1. RhAg8 [I4/mmm], (001) surface, 6.1 Å film: hybrid DFT (HSE06) (remark: doubtful) density of electronic states g(E) within roughly 0.2 eV on either side of the Fermi level 0.208 states/eV per atom
2. Nb4CoNi5Al2 [Amm2]: DFT (r2SCAN) ΔHf -0.33 eV atom⁻¹
3. orthorhombic Sr2Zn3InAl4 [C222, orthorhombic], substitutional Ni on the Zn site (Ni_Zn) (4-fold site), 1 of 9 replaced: DFT (r2SCAN) density of electronic states g(E) within roughly 0.4 eV on either side of the Fermi level 0.336 states/eV per atom
4. monoclinic Ta4WC5(1 0 0) [C2/m, monoclinic], t_film = 18.0 Å: DFT (r2SCAN) density of electronic states g(E) within roughly 0.2 eV on either side of the Fermi level 0.335 states/eV per atom
5. GdTi7C8 [P4/mmm], far pair: hybrid DFT (HSE06) (remark: doubtful: it includes the strain energy of another functional's geometry) energy change ΔE on forming the pair from isolated defects 0.056 eV
6. rhombohedral Sr2SnPbH12 [R-3, rhombohedral]: DFT (r2SCAN) ΔHf 0.05 eV atom⁻¹
7. HfZrSbAs [P-6m2], (11-20) surface, 9.7 Å film: SCAN+rVV10 workfunction 4.08 eV
8. rhombohedral Al6C3N2 [R-3m, rhombohedral], substitutional Cd on the Al site (Cd_Al) (next to 1 C and 3 N), 1 of 18 replaced: hybrid DFT (HSE06) substitutional energy 3.53 eV
9. BaCaSb [P4/nmm]: MACE-MPA-0 (machine-learned potential) ΔHf -0.87 eV atom⁻¹
10. tetragonal ScMnSi [P4/nmm, tetragonal]: MACE-MPA-0 (machine-learned potential) compression modulus 100 GPa
11. MoFe4 [I4/m]: OFR2 density of electronic states g(E) within roughly 0.4 eV on either side of the Fermi level 0.689 states/eV per atom, degree of spin polarisation around EF 9.52 %, maximum local spin moment 2.233 Bohr magnetons
12. Tl2HgGeTe4 [I-42m], (100) surface, 4.2 Å film: DFT (r2SCAN) electron affinity (EA) 4.43 eV
13. HfFe4Al8 [I4/mmm], Pb substituting for Al (12-fold site), 1 in 32: DFT (r2SCAN) (remark: doubtful) substitutional energy 2.83 eV
14. monoclinic Sr2ScTaO6 [C2/m, monoclinic]: hybrid DFT (HSE06) calculated largest energy gap near the Fermi level 5.027 eV, calculated HOMO-LUMO energy gap ΔEHL 5.027 eV
15. tetragonal ScIrAu2 [P4/mmm, tetragonal], substitutional La on the Sc site (La_Sc), 1 of 8 replaced: r2SCAN+SOC density of electronic states g(E) within roughly 0.4 eV on either side of the Fermi level 0.187 states/eV per atom
16. In3Ga2As4Sb [Cm], neutral As vacancy (site 3 of 4), 30-atom cell, from the pure elements: DFT (LDA) (remark: doubtful: it includes the strain energy of another functional's geometry) E_f 2.78 eV